formula	system	method	remark	result
loss of one H atom from adsorbed Ir(CH2CHCH2)(CO)3 to the Ir(211) surface, leaving Ir(CH2CCH2)(CO)3* and H*, at an oxygen precoverage of 7.7 atoms per nm²	cell cross-section 1.82 nm^2	harmonic transition-state theory on optB88-vdW//rev-vdW-DF2	the same calculation in rev-vdW-DF2 missed its lab check on clean surfaces' barriers; an adsorbed state may be short-lived; it may split as it lands; the barrier may be too high, as the path starts above the reactants' lowest state; may be too fast, as any rise to the separated fragments isn't counted	log10 k_fwd (s⁻¹) at 200 °C 4.0; log10 k_fwd (s⁻¹) at 300 °C 5.6; log10 k_fwd (s⁻¹) at 400 °C 6.7
surface reaction CH2CHC_ads → CHCHC_ads + H_ads on single-crystal Rh(100)	-	harmonic transition-state theory on optB88-vdW//rev-vdW-DF2	the same calculation in rev-vdW-DF2 missed its lab check on barriers	log10 k_fwd (s⁻¹) at 200 °C 5.8; log10 k_fwd (s⁻¹) at 300 °C 7.0; log10 k_fwd (s⁻¹) at 400 °C 7.9; 300 °C reverse rate constant per site at unit coverages, log10(k/s⁻¹) 7.6